An N atom (in C7H12NOZr; bonded to 2 C and Zr, and to Ga of the surface) of the adsorbed product of the step O-Zr(C5H5)(NMe2)2* + H2O → O-Zr(C5H5)(NMe2)(OH)* + HNMe2 (earlier: ZrCp(NMe2)3 binds at O-H and loses NMe2 as HNMe2) on amorphous InGaZnO4 surface at a coverage of 6.9 OH per nm² (adsorbate coverage of 0.86 per nm²) was studied in PBEsol ΔSCF on r2SCAN+rVV10 geometries (remark: its lab check passed, but had no case like this; one small patch, and a learned potential made the glass; the surface is metastable, as it has a lower form; the product may have lower forms), where its core-level N 1s binding energy (from the vacuum level of the adsorbate-free surface, calibrated to one measured line) equals 403.48 eV.

Within PBEsol ΔSCF on r2SCAN+rVV10 geometries, a surface N atom (bonded to 5 Ta, and to W of the adsorbate; 0.6 Å below the adsorbate-free surface's top heavy atom) beside intact adsorbed WCl5 on clean, distorted cubic TaN(100) surface (adsorbate coverage of 0.65 per nm²) (remark: its lab check passed, but had no case like this; the thin slab distorts; the surface is metastable, as it has a lower form; the slab is probably too thin, so it may be 0.4 eV off) is found to have a core-level N 1s binding energy (from the Fermi level, calibrated to one measured line) of 398.24 eV and a core-level N 1s binding-energy shift (relative to the substrate's own line) of -0.40 eV.

Within PBEsol ΔSCF on r2SCAN+rVV10 geometries, an N atom (in NH4, which has no bond to the surface; bonded to 4 H; donating 5 H bonds to O) of reacted NH3 (turned into NH4 (with H from the slab, with no bond to the surface)) on Al2O3(0001) (α phase, hydroxylated, terminal OH: 5.1 nm⁻², bridging OH: 5.1 nm⁻²) (adsorbate coverage of 0.73 per nm²) (remark: other products may be lower) is found to have a core-level N 1s binding energy (from the vacuum level of the adsorbate-free surface, calibrated to one measured line) of 406.76 eV.

Within PBEsol ΔSCF on r2SCAN+rVV10 geometries, an N atom (in C6H14N; bonded to 2 C, and to Ti of the surface) of the adsorbed product of the step SiH3* → SiH2* + H* (earlier: SiH3(NiPr2) dissociates at its bond to NiPr2) on TiO2(101) (anatase, clean surface) (adsorbate coverage of 0.86 per nm²) (remark: its lab check passed, but had no case like this; the product may have lower forms) is found to have a core-level N 1s binding energy (from the vacuum level of the adsorbate-free surface, calibrated to one measured line) of 402.84 eV.

An N atom (bonded to 2 C and Si, and to Ga of the surface) of intact adsorbed SiMe3(NMe2) on bare GaN(10-10) (coverage 1.01 per nm²) was studied in HSE06 ΔSCF on r2SCAN+rVV10 geometries (remark: its lab check passed, but had no case like this; at best metastable, as a reacted form is lower), where its core-level N 1s binding energy (from the vacuum level of the adsorbate-free surface, calibrated to one measured line) equals 404.79 eV and its core-level N 1s binding-energy shift (relative to the substrate's own line) equals 3.00 eV.

An N atom (in a molecule with no bond to the surface; bonded to 2 H and C; accepting an H bond from O, donating an H bond to O) of intact adsorbed ethylenediamine on α-cristobalite SiO2(101) surface with 4.9 single silanol groups per nm² (adsorbate coverage of 0.61 per nm²) was studied in PBEsol ΔSCF on r2SCAN+rVV10 geometries (remark: its lab check passed, but had no case like this), where its core-level N 1s binding energy (from the vacuum level of the adsorbate-free surface, calibrated to one measured line) equals 405.13 eV.

Within r2SCAN ΔSCF on r2SCAN+rVV10 geometries, a surface N atom (bonded to H and 2 Hf, and to Mo of the adsorbate; 0.1 Å above the adsorbate-free surface's top heavy atom) beside the adsorbed product of the step N-H* + MoO2Cl2 → N-MoO2Cl* + HCl on amine-functionalized monoclinic HfO2(001) bearing 3.8 bridging NH2 and 3.8 bridging OH groups per square nanometer (adsorbate coverage of 0.95 per nm²) (remark: its lab check passed, but had no case like this; the surface is metastable, as it has a lower form; the product may have lower forms) is found to have a core-level N 1s binding energy (from the vacuum level of the adsorbate-free surface, calibrated to one measured line) of 401.62 eV.

A surface N atom (bonded to H and Si, and to Si of the adsorbate; accepting an H bond from N, donating an H bond to N; 0.1 Å above the adsorbate-free surface's top heavy atom) beside the adsorbed product of the step N-H* + SiH(NMe2)3 → N-Si(NMe2)3* + H2 on β-Si3N4(0001) with 6.0 NH2 and 6.0 NH per nm² (coverage 0.67 per nm²) was studied in HSE06 ΔSCF on r2SCAN+rVV10 geometries (remark: its lab check passed, but had no case like this; the product may have lower forms), where its core-level N 1s binding energy (from the vacuum level of the adsorbate-free surface, calibrated to one measured line) equals 401.25 eV and its core-level N 1s binding-energy shift (relative to the substrate's own line) equals 0.81 eV.

Within r2SCAN ΔSCF on r2SCAN+rVV10 geometries, an N atom (in H3N2; bonded to H and N, and to Ga of the surface; accepting an H bond from O) of the adsorbed product of the step OH* + N2H4 → NHNH2* + H2O on hydroxylated β-Ga2O3(010) surface with 5.8 terminal and 5.8 bridging OH groups per nm² (adsorbate coverage of 0.73 per nm²) (remark: its lab check passed, but had no case like this; the product may have lower forms) is found to have a core-level N 1s binding energy (from the vacuum level of the adsorbate-free surface, calibrated to one measured line) of 403.65 eV.

An N atom (bonded to N, and to N of the surface) of intact adsorbed N2O on AlN(10-10) (clean surface) (adsorbate coverage of 1.08 per nm²) was studied in r2SCAN ΔSCF on r2SCAN+rVV10 geometries (remark: its lab check passed, but had no case like this), where its core-level N 1s binding energy (from the vacuum level of the adsorbate-free surface, calibrated to one measured line) equals 404.91 eV, its core-level N 1s binding-energy shift (relative to the substrate's own line) equals 3.80 eV, its initial-state part of the N 1s shift (relative to the substrate's own line) equals 3.15 eV and its final-state (screening) part of the N 1s shift (relative to the substrate's own line) equals 0.65 eV.

A surface N atom (bonded to H and 3 Ti, and to Hf of the adsorbate; donating an H bond to Br; 0.1 Å above the adsorbate-free surface's top heavy atom; one of 3 alike) beside intact adsorbed HfBr4 on NH-terminated TiN(111) (1 ML of NH on the sites of the next N layer) (adsorbate coverage of 1.08 per nm²) was studied in PBEsol ΔSCF on r2SCAN+rVV10 geometries (remark: its lab check passed, but had no case like this; an idealized termination), where its core-level N 1s binding energy (from the Fermi level, calibrated to one measured line) equals 396.94 eV and its core-level N 1s binding-energy shift (relative to the substrate's own line) equals -0.49 eV.

Within PBEsol ΔSCF on r2SCAN+rVV10 geometries, an N atom (in F2N; bonded to 2 F, and to Pd of the surface) of reacted NF3 (split into F2N (on Pd) and F (on Pd)) on clean Pd(111) surface (adsorbate coverage of 0.95 per nm²) (remark: its lab check passed, but had no case like this; other products may be lower) is found to have a core-level N 1s binding energy (from the Fermi level, calibrated to one measured line) of 400.83 eV.

An N atom (in C6H14N; bonded to 2 C, and to 2 Co of the surface) of the adsorbed product of the step SiH3(NiPr2) → SiH3* + NiPr2* on clean Co(0001) surface (adsorbate coverage of 1.19 per nm²) was studied in r2SCAN ΔSCF on r2SCAN+rVV10 geometries (remark: its lab check passed, but had no case like this; the product may have lower forms), where its core-level N 1s binding energy (from the Fermi level, calibrated to one measured line) equals 397.55 eV.

An N atom (bonded to P and 3 In of the surface) of reacted NF3 (split into N (on In and P), 2 × F (on P) and F (on In)) on bare InP(110) (coverage 0.68 per nm²) was studied in r2SCAN ΔSCF on r2SCAN+rVV10 geometries (remark: its lab check passed, but had no case like this; other products may be lower), where its core-level N 1s binding energy (from the vacuum level of the adsorbate-free surface, calibrated to one measured line) equals 402.07 eV.

Within RPBE ΔSCF on r2SCAN+rVV10 geometries, an N atom (in C2H5N; bonded to 2 C, and to 2 Ir of the surface) of the adsorbed product of the step NMe2* → MeN=CH2* + H* (earlier: NMe2 is adsorbed alone) on clean Ir(111) surface (adsorbate coverage of 0.98 per nm²) (remark: its lab check passed, but had no case like this; the product may have lower forms) is found to have a core-level N 1s binding energy (from the Fermi level, calibrated to one measured line) of 398.59 eV.

An N atom (bonded to H and 2 C, and to Cu of the surface) of intact adsorbed HNEt2 on bare Cu(111) (coverage 1.14 per nm²) was studied in PBEsol ΔSCF on r2SCAN+rVV10 geometries (remark: its lab check passed, but had no case like this), where its core-level N 1s binding energy (from the Fermi level, calibrated to one measured line) equals 399.58 eV.

An N atom (bonded to 2 C and Ta; N-C 1.45 to 1.46 Å, N-Ta 2.05 Å) of intact adsorbed Ta(NMe2)5 on bare NiSi(010), in the setting Pnma, whose b is the shortest axis (coverage 0.44 per nm²) was studied in r2SCAN ΔSCF on r2SCAN+rVV10 geometries (remark: its lab check passed, but had no case like this; the thin slab distorts; the surface is metastable, as it has a lower form; at best metastable, as a reacted form is lower; a charge-transfer final state, so the main line may lie higher), where its core-level N 1s binding energy (from the Fermi level, calibrated to one measured line) equals 398.83 eV.

Within PBEsol ΔSCF on HSE06 geometries, an added N atom (bonded to 3 Si at 1.70 to 1.93 Å; 0.6 Å into the Si from the interface) at a regular Si-Si bond with added N (charge -1; 1.0 Å into the Si from the interface) in a stack of nitrided SiO2/Si(001) (remark: atoms' shifts narrowly missed their lab check; one small model of the interface) is found to have a core-level N 1s binding energy (from the valence band maximum of Si, calibrated to one measured line) of 396.23 eV.

Within PBEsol ΔSCF on r2SCAN+rVV10 geometries, an N atom (bonded to 2 C) of intact adsorbed 1,2,4-triazole on hydroxylated m-ZrO2(-111) slab with 4.5 bridge-bonded OH per nm² of surface (adsorbate coverage of 0.75 per nm²) (remark: its lab check passed, but had no case like this) is found to have a core-level N 1s binding energy (from the vacuum level of the adsorbate-free surface, calibrated to one measured line) of 404.20 eV.

An N atom (bonded to 2 C and W, and to Ru of the surface) of intact adsorbed W(NtBu)2(NMe2)2 on clean Ru(0001) surface (adsorbate coverage of 0.63 per nm²) was studied in RPBE ΔSCF on r2SCAN+rVV10 geometries (remark: its lab check passed, but had no case like this; partly dissociated, with a bond stretched by over 18%; at best metastable, as a reacted form is lower), where its core-level N 1s binding energy (from the Fermi level, calibrated to one measured line) equals 398.09 eV.